Simulation summary

Task: estimate the r2SCAN+rVV10 result for Sr2La4Sb3N2 (space group I4/mmm).
Answer: imaginary part of the dielectric constant due to interband transitions at 0.5 eV 5.1, imaginary part of the dielectric constant due to interband transitions at 0.75 eV 1.6, imaginary part of the dielectric constant due to interband transitions at 1 eV 0.45, imaginary part of the dielectric constant due to interband transitions at 1.25 eV 2.9, imaginary part of the dielectric constant due to interband transitions at 1.5 eV 6.6 and imaginary part of the dielectric constant due to interband transitions at 2 eV 5.1

Q: What does r2SCAN+rVV10 give for Cs2Zn3GeAs4 (space group C222)?
A: The imaginary part of the dielectric constant due to interband transitions at 3 eV is 8.3 and the imaginary part of the dielectric constant due to interband transitions at 5 eV is 13.

Task: estimate the r²SCAN result for Sc3RhGaAl2Si2 (space group Amm2).
Answer: imaginary part of the dielectric constant due to interband transitions at 0.5 eV 25, imaginary part of the dielectric constant due to interband transitions at 0.75 eV 11, imaginary part of the dielectric constant due to interband transitions at 1 eV 21, imaginary part of the dielectric constant due to interband transitions at 1.25 eV 22, imaginary part of the dielectric constant due to interband transitions at 1.5 eV 21 and imaginary part of the dielectric constant due to interband transitions at 2 eV 21

Task: estimate the r²SCAN result for PdPtCuIn (space group F-43m).
Answer: imaginary part of the dielectric constant due to interband transitions at 3 eV 7.8 and imaginary part of the dielectric constant due to interband transitions at 5 eV 6.4